Simulation summary

Compound & Space group & Case & Theory & Remark & Result \\
\hline
Mo on Al's site in a stack of amorphous Al2O3 between Mo(110) electrodes with 6.2 more O per nm² & - & 1.9 Å from the electrode's outer plane at interface 1, at a site bonded to 5 O, 8.9×10¹³ per cm² & LAK & one site in one model; includes another atom's leaving its site; includes a wider rearrangement of the stack; not checked against measurements & formation energy at the electrode's Fermi level (against bcc Mo and fcc Al) 2.27 eV \\
unmodified β-Ga2O3(010) surface & - & reaction GaCl3(PMe3)2* + 3 H* (on O) → Ga vacancy holding 3 H + GaCl3(PMe3)2(g) at a top Ga atom (originally bonded to 3 O), lateral cell area of 1.37 nm² & r2SCAN+rVV10 & not checked against measurements; a state may be metastable; the surface is metastable, as it has a lower form & desorption energy (E_des) of the etch product 3.12 eV \\
bilayer of a-HfO2 on top of a-Al2O3 & - & O atom (bonded to 3 Al at 1.79 to 1.96 Å and 1 Hf at 2.39 Å; 1.9 Å into the amorphous Al2O3 from the interface) in a stack & r2SCAN ΔSCF on HSE06 geometries & atoms' shifts narrowly missed their lab check; one small model of the interface; the band offset between the layers probably has the wrong sign & ΔE_B(O 1s) referenced to the average line position inside the a-HfO2 layer 1.28 eV \\
bare Ir(111) & - & C atom (bonded to 3 H and Ga; C-Ga 1.95 Å; one of 2 alike) of intact adsorbed GaMe3, coverage 0.98 per nm² & RPBE ΔSCF on r2SCAN+rVV10 geometries & not checked against measurements; at best metastable, as a reacted form is lower & C 1s XPS chemical shift vs. gas-phase Ga(CH3)3 (C bonded to 3 H and Ga) after adding the surface's pre-adsorption work function -0.64 eV \\
periodic (001) heterostructure of rutile-structured TiO2 and ZrO2 & - & 7 and 1 cation planes in turn, stress-free, space group Pmna, the ideal rutile cell's axes a ≤ b & PBEsol & the same calculation in r2SCAN+rVV10 missed its lab check; undoped rutile TiO2 comes out much too soft & soft-mode frequency ω_s in the a direction 46 1/cm; soft-mode frequency (E ∥ b) 46 1/cm; polar soft-mode frequency ω_SM along c 65 1/cm; a-axis soft-mode contribution normalized to the a-axis ionic dielectric constant 0.25; relative weight of the soft mode in the phonon part of the permittivity (E ∥ b) 0.25; c-axis soft-mode contribution normalized to the c-axis ionic dielectric constant 0.69 \\
clean W(110) & - & bis(cyclopentadienyl)dimethylhafnium adsorbed on a full inhibitor layer of aniline (bound by aniline → C6H6N* + ½ H2; 2.0 per nm²), surface cell area 1.48 nm², p = 10 Pa & transition-state theory on optB88-vdW//r2SCAN+rVV10 & not checked against measurements; with estimated vibrations & log10(equilibrium coverage) of the molecularly adsorbed species at 250 °C, as a fraction of sites and with reactions neglected -4.9 \\
zinc-blende GaSb & F-43m & Al-on-Ga substitution (AlGa), N_defect = 1E+20 cm-3, zero defect charge & PBEsol (partly with r2SCAN force constants) + T-matrix and Boltzmann transport & the same calculation in r2SCAN missed its lab check; the host's gap nearly or wholly closes in this functional & average phonon-defect relaxation rate 1/τ at 0.5 THz, mass mismatch only 0.0084 ns⁻¹; average phonon-defect relaxation rate 1/τ at 1 THz, mass mismatch only 0.20 ns⁻¹; average phonon-defect relaxation rate 1/τ at 1.5 THz, mass mismatch only 3.3 ns⁻¹; average phonon-defect relaxation rate 1/τ at 2 THz, mass mismatch only 8.3 ns⁻¹; average phonon-defect relaxation rate 1/τ at 3 THz, mass mismatch only 1.3 ns⁻¹ \\
phosphosilicate glass with one P to eight Si (modelled as Si32P4O74) & - & reaction Si-O + HF → Si-F + H-O of one molecule with one Si-O bond, mean over 3 typical bonds & rev-vdW-DF2 on r2SCAN+rVV10 geometries & the same calculation in r2SCAN+rVV10 missed its lab check on reaction energies; the glass is a bond-switching model & reaction energy ΔE referenced to the isolated molecule and the bare glass, negative if favorable 0.04 eV \\
gaseous OsI⁺ & - & cation of: osmium monoiodide & ωB97M-V//ωB97X-D3(BJ) & - & ground state multiplicity M 5 \\
oxidative attack of aqueous H2O2, together with HF, on the Si–Ge bond of the SiGe model cluster Si(GeH3)(OH)2-GeH3 & - & 3 further explicit waters, etchant at 1 mol/L, its parts already together, an alternative to the lowest path found, multistep oxidation & ωB97M-V/C-PCM//B3LYP-D4 & this method missed its lab check; ωB97M-V's barriers for Ge and SiGe are far above those from measured etch rates & free energy of activation ΔG_act (25 °C, max. rise from reactants or any prior minimum) 85.7 kJ mol⁻¹ \\
SiN:H (amorphous, H content 20 at.%, model Si44N62H26) & - & reaction Si-H + H2O → Si-OH + H2 of one molecule with one Si-H bond, one representative site, reacting bond 1.48 Å, attacked Si coordinated by H (1.48 Å) and 3 N (1.74, 1.75, 1.78 Å), leaving H by 1 Si & transition-state theory on r2SCAN+rVV10 & not checked against measurements; the glass is a bond-switching model; may be several orders of magnitude too high; no tunnelling or back reaction & log10 rate coefficient (s⁻¹, molecule already at the bond, 25 °C) -22.2; log10 of the reaction rate per bond in s⁻¹ at 25 °C, in equilibrium with the gas at 1 bar -22.2 \\
bare anatase TiO2(101) & - & surface O atom (bonded to 2 Ti, and to Mo of the adsorbate; level with the adsorbate-free surface's top heavy atom) beside intact adsorbed MoO2Cl2, coverage 0.86 per nm² & r2SCAN on r2SCAN+rVV10 geometries & partly dissociated, with a bond stretched by over 18% & Bader effective charge of oxygen in the ground state -1.15 e; Q_Bader of O (final state, incl. core-hole charge) -0.75 e \\
e + WH2Cl3 → H + WHCl3+ + 2e (dissociative ionization, gas phase) & - & - & ωB97M-V//ωB97X-D3(BJ) & not checked against measurements; a structure keeps a stray imaginary mode & 0 K thermochemical threshold energy 10.45 eV \\
gas-phase EI fragmentation pathway SbO(OH) + e⁻ → [SbO]⁺ + OH + 2e⁻ & - & - & r2SCAN-D4//ωB97X-D3(BJ) & not checked against measurements & 0 K thermochemical threshold energy 11.84 eV \\
gaseous OEt & - & name: ethoxyl radical & ωB97M-V//ωB97X-D3(BJ) & a structure keeps a stray imaginary mode & electron affinity (adiabatic) 1.55 eV \\
Si(100)-2×1 with the dangling bond of every dimer atom saturated by one H & - & etch step (*Si)2(*SiH)SnH + HCl(g) → (*Si)2SnHCl + *SiH2 (HCl breaking the Sn-Si dimer bond; Sn in place of the reacting Si atom), periodic slab with a lateral area of 1.18 nm² & RPBE//r2SCAN+rVV10 & r2SCAN+rVV10 missed its lab check on barriers & intrinsic activation barrier (referenced to the adsorbed reactants) 1.34 eV; barrier height relative to the separated reactants 1.41 eV; backward barrier 1.59 eV; overall barrier height (largest energy of any state relative to any preceding state) 1.41 eV \\
the gas-phase reaction FeF → Fe + F & - & - & CCSD(T)//PBE0-D3(BJ) & a ground state's spin is unsure & DH_298 (bond dissociation enthalpy) 448.7 kJ mol⁻¹ \\
Cl⁺ + Pb + 2e⁻ channel in the electron ionization of gas-phase PbCl & - & - & B2GP-PLYP-D3(BJ)//ωB97X-D3(BJ) & not checked against measurements; an atom's spin-orbit lowering may be too small & 0 K thermochemical threshold energy 16.18 eV \\
the hcp Ru(0001) / 7 atomic planes of bcc Mo(110) / hcp Ru(0001) junction & - & listed from the bottom up, matched at 15:14:15 surface cells, strained by up to 1.8%, each crystal's close-packed rows turned from the last one's by 11° then 11° & r²SCAN & this method missed its lab check; an idealized interface & adhesion energy of the Mo/upper Ru interface 4.98 J m-2 \\
clean Ru(0001) & - & reaction Ti(NMe2)4 → C8H23N4Ti* + H* (by C-H scission; Ti(NMe2)4 = tetrakis(dimethylamido)titanium) at a full inhibitor layer of (dimethylamino)trimethylsilane (bound by SiMe3(NMe2) → SiC5H14N* + ½ H2; 1.9 per nm²), less one molecule per cell,, lateral cell area: 1.57 nm² & optB88-vdW//r2SCAN+rVV10 & not checked against measurements; the inhibitors move aside, over an unknown barrier & E(adsorbed products) − E(separated reactants) -2.69 eV \\
e + ZnF(NH2) → F + Zn(NH2)+ + 2e (dissociative ionization, gas phase) & - & - & r2SCAN-D4//ωB97X-D3(BJ) & not checked against measurements & 0 K thermochemical threshold energy 13.49 eV \\
Rh(111) at a terrace loading of 1.0 O/nm² & - & etch step *Rh + *O → RhO(g) (the Rh is an adatom, and takes O from the terrace), lateral cell area of 0.99 nm² & r2SCAN+rVV10 & r2SCAN+rVV10's magnetism here may be an artefact & Bader charge of the reacting O at the TS -0.84 e \\
amorphous In-Ga-Zn-O (In:Ga:Zn = 2:2:1) & - & In atom (bonded to 6 O; 3.35 Å from the defect) at interstitial H (charge -1; as H on metal; nearest metals In at 1.9 Å, In at 2.0 Å, Ga at 2.8 Å, Ga at 3.0 Å and In at 3.3 Å) & LAK on r2SCAN geometries & such values missed their lab check, which had only other elements; a learned potential made the glass; usually not the lowest form at this charge & ¹¹⁵In quadrupolar coupling constant C_Q 115 MHz \\
dissociation of adsorbed CH3CHC into CH2CHC* and H* on Si-terminated Mo3Si(110) & - & - & harmonic transition-state theory on r2SCAN+rVV10//rev-vdW-DF2 & the same calculation in rev-vdW-DF2 missed its lab check on barriers & log10 of the forward rate constant in s⁻¹ at 200 °C 2.3; log10 of the forward rate constant in s⁻¹ at 300 °C 4.2; log10 of the forward rate constant in s⁻¹ at 400 °C 5.5; lg(k_rev/s⁻¹) at 300 °C, site-normalised, unit coverages 6.1 \\
gas-phase dissociative ionization e⁻ + Ru(allyl)(cod) → Ru(allyl) + cod⁺ + 2 e⁻ & - & cod: 1,5-cyclooctadiene & PBE0-D3(BJ)//ωB97X-D3(BJ) & not checked against measurements & 0 K thermochemical threshold energy 11.47 eV \\
monoclinic HfO2 & P21/c & pair made of a Zr-on-Hf substitution and the O vacancy (ZrHf–VO), at the O site with 3 Hf neighbors (average distance 2.08 Å), spin moment 0 μB in the +2 charge state and 1 μB in the +1 charge state & DD-r2SCAN & such values missed their lab check & E_em for electron capture at q = +2 (vertical, if radiative) 1.35 eV; E_abs for electron photoemission to the conduction band from q = +1 (vertical) 3.84 eV \\
gaseous GaF(NH2) & - & name: amidofluorogallium & CCSD(T)//ωB97X-D3(BJ) & not checked against measurements & IP_vert 9.09 eV; adiabatic ionisation potential (AIP) 7.87 eV; electron affinity at the fixed neutral geometry 1.70 eV; electron affinity (adiabatic) 2.11 eV; anion vertical electron detachment energy (VEDE) 2.53 eV \\
gaseous MoCl3(OtBu) & - & name: (tert-butoxo)trichloromolybdenum & r2SCAN-D4//ωB97X-D3(BJ) & not checked against measurements & IP_vert 7.83 eV; adiabatic ionisation potential (AIP) 7.53 eV; electron affinity at the fixed neutral geometry 1.09 eV; electron affinity (adiabatic) 2.02 eV; anion vertical electron detachment energy (VEDE) 2.77 eV \\
amorphous InGaZnO4 of low density (5.53 g/cm³) & - & Zn atom (neighbours O at 1.97, 1.99 and 2.02 Å; H at 1.63 Å; nearest metal Zn at 2.77 Å; 1.63 Å from the defect) at interstitial H (charge -1; as H on metal; nearest metals Zn at 1.6 Å, Zn at 1.7 Å, In at 2.3 Å, Ga at 3.3 Å and Zn at 3.5 Å) & r²SCAN & such values missed their lab check; a learned potential made the glass; usually not the lowest form at this charge; the sign means little, as η is near 1 & nuclear quadrupole coupling constant C_Q of ⁶⁷Zn 11.1 MHz; asymmetry η_Q of the quadrupole coupling tensor 0.98 \\
tetragonal (P42/nmc) Hf0.5Zr0.5O2 with Gd on 6.25% of the cation sites and compensating vacancies on 1.56% of the O sites & - & clamped to the polar phase's (001) plane at -2% biaxial strain, in its own lowest orientation, one quasi-random Hf15Zr15Gd2O63 cell & PBEsol & not checked against measurements & one third of the trace of the optical dielectric tensor 5.31 \\
a-SiO2 (normal density, bond-switching model) & - & reaction Si-O + NH3 → Si-NH2 + H-O of one molecule with one Si-O bond, one scissile bond of 1.63 Å selected for a low-lying transition state, with 4 O around the target Si and 2 Si around the leaving O, whose other bond is at 133° to it & PBE0-D3(BJ) on r2SCAN+rVV10 geometries & the same calculation in r2SCAN+rVV10 missed its lab check on reaction energies; the glass is a bond-switching model & reaction energy ΔE referenced to the isolated molecule and the bare glass, negative if favorable -0.06 eV \\
isolated neutral Na–Zn atom pair & - & projectile: Zn, target: Na at rest, energy: lab frame, scattering: classical, potential: repulsive part, state: lowest found & scalar-relativistic r2SCAN & not checked against measurements & nuclear stopping cross-section S_n(E) at E = 384 eV 412 eV Å²; nuclear stopping cross-section S_n(E) at E = 1153 eV 728 eV Å²; nuclear stopping cross-section S_n(E) at E = 3844 eV 1140 eV Å²; nuclear stopping cross-section S_n(E) at E = 11532 eV 1570 eV Å² \\